Ba₂Mg₉In₃ (space group C2/c, No. 15) by r2SCAN meta-GGA -> mean Bader charge (Ba) 1.00 e, mean Bader charge (Mg) 0.90 e, mean Bader charge (In) -3.10 e
ErTc2 (space group P63/mmc) by r2SCAN meta-GGA -> mean Bader charge (Er) 1.45 e, mean Bader charge (Tc) -0.73 e
SrSnN2 (space group I-42d) by r2SCAN meta-GGA -> mean Bader charge (Sr) 1.51 e, mean Bader charge (Sn) 1.91 e, mean Bader charge (N) -1.71 e
ZnSc4Se3 (space group Cmmm) by r2SCAN meta-GGA -> mean Bader charge (Zn) -1.79 e, mean Bader charge (Sc) 1.57 e, mean Bader charge (Se) -1.49 e
Zn₃P₂S₈ (space group P3̄m1, No. 164) by r2SCAN meta-GGA -> mean Bader charge (Zn) 1.05 e, mean Bader charge (P) 1.52 e, mean Bader charge (S) -0.77 e
AgBSe₂ (space group Cm, No. 8) by r2SCAN+rVV10 -> mean Bader charge (Ag) 0.36 e, mean Bader charge (B) 0.83 e, mean Bader charge (Se) -0.60 e
AgPdAuO₄ (space group Imma, No. 74) by r2SCAN meta-GGA -> mean Bader charge (Ag) 0.77 e, mean Bader charge (Pd) 1.48 e, mean Bader charge (Au) 1.16 e, mean Bader charge (O) -0.85 e
Hf₂ZnSb (space group P2₁/m, No. 11) by r2SCAN meta-GGA -> mean Bader charge (Hf) 1.29 e, mean Bader charge (Zn) -1.11 e, mean Bader charge (Sb) -1.48 e
KRhO₂ (space group P6₃/mmc, No. 194) by r2SCAN meta-GGA -> mean Bader charge (K) 0.82 e, mean Bader charge (Rh) 1.27 e, mean Bader charge (O) -1.04 e
ZrIr₅P (space group P4/mmm, No. 123) by r2SCAN meta-GGA -> mean Bader charge (Zr) 1.88 e, mean Bader charge (Ir) -0.40 e, mean Bader charge (P) 0.11 e
BaNi₂Sb₂ (space group I4/mmm, No. 139) by r2SCAN meta-GGA -> mean Bader charge (Ba) 1.27 e, mean Bader charge (Ni) -0.23 e, mean Bader charge (Sb) -0.41 e
Mg₃RhGa₃ (space group C2/m, No. 12) by r2SCAN meta-GGA -> mean Bader charge (Mg) 1.54 e, mean Bader charge (Rh) -1.82 e, mean Bader charge (Ga) -0.94 e
Gd₂TiMoO₈ (space group I4̄, No. 82) by r2SCAN meta-GGA -> mean Bader charge (Gd) 2.24 e, mean Bader charge (Ti) 2.27 e, mean Bader charge (Mo) 2.80 e, mean Bader charge (O) -1.19 e
Hf₂Co (space group C2/m, No. 12) by r2SCAN meta-GGA -> mean Bader charge (Hf) 0.89 e, mean Bader charge (Co) -1.78 e
In₄Sb₃Se (space group I4̄2m, No. 121) by r2SCAN+rVV10 -> mean Bader charge (In) 0.59 e, mean Bader charge (Sb) -0.51 e, mean Bader charge (Se) -0.82 e
Na₃Ce₂AcS₆ (space group C2/m, No. 12) by r2SCAN+rVV10 -> mean Bader charge (Na) 0.87 e, mean Bader charge (Ce) 1.87 e, mean Bader charge (Ac) 2.04 e, mean Bader charge (S) -1.40 e
IrCu₂Zn (space group I4̄m2, No. 119) by r2SCAN meta-GGA -> mean Bader charge (Ir) -0.79 e, mean Bader charge (Cu) 0.16 e, mean Bader charge (Zn) 0.46 e
Y₂ScMgO (space group P4/mmm, No. 123) by r2SCAN meta-GGA -> mean Bader charge (Y) 0.96 e, mean Bader charge (Sc) -0.07 e, mean Bader charge (Mg) -0.23 e, mean Bader charge (O) -1.61 e
K3Ac2ScS6 (space group C2/m) by r2SCAN+rVV10 -> mean Bader charge (K) 0.81 e, mean Bader charge (Sc) 1.91 e, mean Bader charge (Ac) 2.05 e, mean Bader charge (S) -1.41 e
BaMgO₂ (space group P3₁21, No. 152) by r2SCAN meta-GGA -> mean Bader charge (Ba) 1.50 e, mean Bader charge (Mg) 1.72 e, mean Bader charge (O) -1.61 e
Y₄N₂SeS₂ (space group C2/m, No. 12) by r2SCAN meta-GGA -> mean Bader charge (Y) 2.00 e, mean Bader charge (N) -1.85 e, mean Bader charge (Se) -1.39 e, mean Bader charge (S) -1.45 e
Mg₂ZnBi₂ (space group Ibam, No. 72) by r2SCAN+rVV10 -> mean Bader charge (Mg) 1.52 e, mean Bader charge (Zn) -0.13 e, mean Bader charge (Bi) -1.45 e
CrRh5Cu2 (space group I4/mmm) by r2SCAN meta-GGA -> mean Bader charge (Cr) 1.04 e, mean Bader charge (Rh) -0.28 e, mean Bader charge (Cu) 0.17 e
Ta₅GaGe₂ (space group I4/mcm, No. 140) by r2SCAN meta-GGA -> mean Bader charge (Ta) 0.69 e, mean Bader charge (Ga) -0.96 e, mean Bader charge (Ge) -1.24 e
HfNiCu (space group I4mm) by r2SCAN meta-GGA -> mean Bader charge (Hf) 1.53 e, mean Bader charge (Ni) -0.88 e, mean Bader charge (Cu) -0.66 e
Sr₂CuAg₃Sn₄ (space group P4̄m2, No. 115) by r2SCAN meta-GGA -> mean Bader charge (Sr) 1.42 e, mean Bader charge (Cu) -0.29 e, mean Bader charge (Ag) -0.60 e, mean Bader charge (Sn) -0.19 e
AgIn₆Ga₂ (space group C2/m, No. 12) by r2SCAN meta-GGA -> mean Bader charge (Ag) -0.40 e, mean Bader charge (In) 0.13 e, mean Bader charge (Ga) -0.18 e
YPd₅Au₂ (space group Pbam, No. 55) by r2SCAN meta-GGA -> mean Bader charge (Y) 1.77 e, mean Bader charge (Pd) -0.19 e, mean Bader charge (Au) -0.41 e
ZrTi₂Te₄ (space group C2/m, No. 12) by r2SCAN+rVV10 -> mean Bader charge (Zr) 1.49 e, mean Bader charge (Ti) 1.33 e, mean Bader charge (Te) -1.04 e
C₈H₁₄Cl₄O₅Sn₂ (space group P1̄, No. 2) by r2SCAN+rVV10 -> mean Bader charge (Sn) 2.08 e, mean Bader charge (H) 0.06 e, mean Bader charge (C) 0.30 e, mean Bader charge (O) -1.29 e, mean Bader charge (Cl) -0.22 e
Ca₂Au₆GeSi (space group Pmmn, No. 59) by r2SCAN meta-GGA -> mean Bader charge (Ca) 1.51 e, mean Bader charge (Au) -0.69 e, mean Bader charge (Ge) 0.20 e, mean Bader charge (Si) 0.94 e
VRh₂Pt₆ (space group C2/m, No. 12) by r2SCAN meta-GGA -> mean Bader charge (V) 1.41 e, mean Bader charge (Rh) 0.05 e, mean Bader charge (Pt) -0.25 e